## ordered FrBr0.5Cl0.5 in R-3m
r2SCAN+rVV10 results
NN Fr–Cl separation: 3.55 Å
NN Fr–Br separation: 3.67 Å

## LaMg3Pt2 in Immm
r²SCAN results
mean atoms-in-molecules (AIM) charge on La: 1.45 e
mean atoms-in-molecules (AIM) charge on Mg: 1.44 e
mean atoms-in-molecules (AIM) charge on Pt: -2.88 e

## Mn4Nb2O9 in P-3c1
r2SCAN+U results
maximum spin moment within an atomic sphere: 4.20 Bohr magnetons
energy difference E_non-AM − EAM between the most stable non-altermagnetic and altermagnetic orders: -3.4 meV per magnetic atom
experimental value: ordered moment = 5 μB (ordered corundum, for Mn)

## LiSrAsS3 in P2_1/c
r²SCAN results
effective mass of conduction electrons along a direction inclined 17° to the reciprocal lattice vector a*: 0.32 m_0
electron mass parallel to the b-axis: 0.59 m_0
electron effective mass in a direction tilted 17 degrees from the c axis: 0.64 m_0

## RbScVCl6 in P-31c
r2SCAN+U+rVV10 results
E_f: -2.1 eV/atom

## Sr3Ag2Sn7 in P2/m
r²SCAN results
volume: 28 Å3/atom

## Mg2AuZn in P2_1/m
r²SCAN results
R(450 nm): 72 %
R(550 nm): 74 %
R(633 nm): 74 %
R(650 nm): 74 %

## TlSrScCl6 in P-31c
r2SCAN+rVV10 results
theoretical E_gap: 3.5 eV

## ScMg16Al12 in I-43m
r²SCAN results
mean Bader atomic volume of scandium: 13.3 Å³
mean Bader atomic volume of magnesium: 8.2 Å³
mean Bader atomic volume of aluminum: 35.2 Å³

## Ba2CaOsO6 in Fm-3m
r²SCAN results
ωp: 1.48 eV
root-mean-square Fermi velocity: 1.52 ×10⁵ m/s
product of electrical resistivity ρ and carrier mean free path λ: 36.1 ×10⁻¹⁶ Ω m²
current spin polarization: 100 %

## Pr3Mn2Sb3O14 in R-3m
HSE06 results
remark: 4f moments left out
largest unsigned sphere-projected magnetic moment among manganese sites: 4.28 Bohr magnetons

## AgZnAl in P3m1
r²SCAN results
mean Bader atomic volume of silver: 18.3 Å³
mean Bader atomic volume of zinc: 14.6 Å³
mean Bader atomic volume of aluminum: 14.5 Å³

## SmCo2Ge2 in I4/mmm
r²SCAN results
σ_abs/V for a small spherical nanoparticle in water at λ = 400–700 nm: 17 μm²/μm³
σ_abs/V for a small spherical nanoparticle in water at λ = 700–1350 nm: 8.1 μm²/μm³

## Ca6Rh2Pt in Immm
r²SCAN results
L*: 76
CIE a*: 0.00
CIELAB b* (+ yellow, − blue): 1
C*: 1

## Ta2WRh9 in P4/mmm
r²SCAN results
elastic stiffness C11: 465 GPa
elastic stiffness C12: 210 GPa
elastic stiffness C13: 209 GPa
elastic stiffness C33: 462 GPa
elastic stiffness C44: 205 GPa
elastic stiffness C66: 207 GPa

## TlGaBr3 in P2_1/c
r2SCAN+rVV10 results
mean atoms-in-molecules (AIM) charge on Tl: 0.72 e
mean atoms-in-molecules (AIM) charge on Ga: 0.97 e
mean atoms-in-molecules (AIM) charge on Br: -0.56 e

## Pd15AgBi4 in P4/mmm
r²SCAN results
E_f: -0.2 eV/atom

## MgNi3In2 in P6/mmm
r²SCAN results
E_f: -0.2 eV/atom

## WMnPt6 in P4/mmm
r²SCAN results
E_f: -0.4 eV/atom

## MgRu2Sb in Fm-3m
r²SCAN results
R(450 nm): 49 %
R(550 nm): 46 %
R(633 nm): 42 %
R(650 nm): 41 %

## K2EuNb6F18 in R-3
r²SCAN results
mean atoms-in-molecules (AIM) charge on K: 0.93 e
mean atoms-in-molecules (AIM) charge on Eu: 1.84 e
mean atoms-in-molecules (AIM) charge on Nb: 1.65 e
mean atoms-in-molecules (AIM) charge on F: -0.76 e

## Na3Sc2PuTe6 in C2/m
r2SCAN+rVV10 results
magnitude of the Pu spin magnetic moment with spin-orbit coupling: 4.76 Bohr magnetons

## AlReCl8 in Cmcm
r2SCAN+rVV10 results
mean Bader atomic volume of aluminum: 4.6 Å³
mean Bader atomic volume of rhenium: 12.8 Å³
mean Bader atomic volume of chlorine: 30.0 Å³

## SrPtIrO6 in P312
r²SCAN results
ΔE to next VB (same spin): 0.10 eV